{"formula": "low-density amorphous InGaZnO₄ (5.53 g/cm³)", "case": "O atom (bonded to 1 In, 1 Ga and 2 Zn; 2.49 Å from the defect) at an O vacancy holding two H (charge 0; as two H on metals; the missing O was bonded to 2 In, 1 Ga and 1 Zn; nearest metals Ga at 1.7 Å, Zn at 2.1 Å, In at 2.5 Å, In at 2.8 Å and Ga at 2.9 Å)", "xc": "r2SCAN", "remark": "such values missed their lab check; a learned potential made the glass", "¹⁷O quadrupole coupling constant (C_Q) [MHz]": 1.60, "electric field gradient asymmetry parameter": 0.73}